formula, system, method, remark, ¹⁷⁷Hf isotropic hyperfine parameter a_iso [MHz], axial hyperfine constant b of hafnium-177 with A∥ = a + 2b [MHz]
monoclinic hafnia, "Cu_Hf defect, charge -2, spin 1/2, about C1 symmetry, nucleus: Hf with 7 O at 1.99 to 2.27 Å, 3.73 Å from the atom with the most spin", PBEsol on HSE06 geometries, hardly checked against measurements for such a metal; the isotropic part lacks core polarization, 8.35, 1.00